Simulation summary

Q: What does LAK on r2SCAN geometries give for a Zn atom (bonded to 4 O at 1.90 to 2.10 Å) in low-density amorphous structure of InGaZnO4 at 5.24 grams per cubic centimetre (defect-free, quenched sample 6) (remark: such values missed their lab check; a learned potential made the glass)?
A: The ⁶⁷Zn quadrupole coupling constant (C_Q) is 23.5 MHz.